First-principles data

compound  symmetry  method  remark  energy relative to the composition-weighted average of Sn2GeSi and Pb2GeSi in their Pmm2 forms [meV atom⁻¹]
SnPbGeSi  Pmm2  r²SCAN+SOC  doubtful: it includes the strain energy of another functional's geometry  20.25